r2SCAN predicts that Ba6Cu2Zn (Immm) has a magnetization M of 0.01 μ_B/atom.
r2SCAN predicts that La2TiPd3Sn4 (P-4m2) has an average volume per atom of 23.1 Å³ per atom.